At the r2SCAN with HSE06 band edges level, interstitial Li in CrVO4-type InPO4 in Cmcm (in the growth that favours it most) (remark: further charges may be stable) shows a formation energy (charge +1, Fermi level at VBM) of -2.93 eV.
According to r2SCAN+rVV10, the (021) CsAgBr$_2$ surface in Cmcm, No. 63 (terminated by Br over Ag) has a vertical relaxation of surface bromine (negative towards the centre of the slab) of -0.29 Å.
At the r²SCAN level, a pair of B_Mn and Mn_B antisite defects in orthorhombic dimanganese boride (charge: 0) shows an energy cost of swapping two nearby atoms of 3.54 eV.
According to r²SCAN, the (110) MgSc$_5$N$_6$ surface in C2/m, No. 12 (terminated by half a layer of Sc over N, Sc, N and Sc) has a specific surface energy of 1.94 J m⁻².
According to r2SCAN+U, the (010) Rb$_2$Ni(H$_2$P$_2$O$_7$)$_2$·2H$_2$O surface in P$\bar{1}$, No. 2 (terminated by half a layer of O over H and O, from the bulk band edges) has a CBM depth below vacuum of 2.66 eV.
According to r²SCAN, a disordered solid solution of Ir$_{1-x}$Al$_x$ (x = 0.254) in Fm$\bar{3}$m, No. 225 has an average first-neighbour Ir–Ir interatomic distance of 2.72 Å, a mean nearest-neighbour Ir–Al distance of 2.68 Å and an average first-neighbour Al–Al interatomic distance of 2.82 Å.
According to r2SCAN with HSE06 band edges, the scandium self-interstitial (Sc$_{\mathrm{i}}$) in KScO$_2$ in R$\bar{3}$m, No. 166 (growth conditions giving the lowest defect formation energy) (remark: further charges may be stable) has a formation energy (charge +3, Fermi level at VBM) of -4.22 eV, a formation energy (charge +2, Fermi level at VBM) of -0.04 eV and a formation energy (charge +1, Fermi level at VBM) of 3.57 eV.
According to r²SCAN, the (010) Na$_2$In surface in C222$_1$, No. 20 (terminated by 2 Na over 2 In) has an E$_{vac}$ − E$_F$ of 2.48 eV.
At the HSE06 level, hydrogen in an interstitial position (H$_{\mathrm{i}}$) in huntite-type holmium aluminium borate (remark: further charges may be stable; 4f levels left out) shows a charge-state transition level (+1/-1) referenced to the VBM of 4.56 eV and a charge-state transition level (+1/-1) under the CBM of 2.97 eV.
According to r2SCAN with HSE06 band edges, aluminum substituting for magnesium (Al$_{\mathrm{Mg}}$) in CaMgSi (calcium magnesium silicide) in Pnma, No. 62 (growth conditions giving the lowest defect formation energy) has a formation energy (E$_F$ = E$_g$/2) of 0.15 eV.
According to r2SCAN+rVV10 with HSE06 band edges, hydrogen in an interstitial position (H$_{\mathrm{i}}$) in Ag$_2$CdSiSe$_3$S in Cm, No. 8 (growth conditions giving the lowest defect formation energy) has a formation energy (E$_F$ = E$_g$/2) of 1.46 eV.
According to HSE06, Sc on Hf's site next to Ta on Hf's site in HfO2 in Pca21 has a charge-state transition level (+1/0) referenced to the VBM of 0.57 eV, a charge-state transition level (+1/0) under the CBM of 5.52 eV, a charge-state transition level (0/-1) referenced to the VBM of 4.83 eV, a charge-state transition level (0/-1) under the CBM of 1.25 eV, a charge-state transition level (-1/-2) referenced to the VBM of 5.37 eV and a charge-state transition level (-1/-2) under the CBM of 0.71 eV.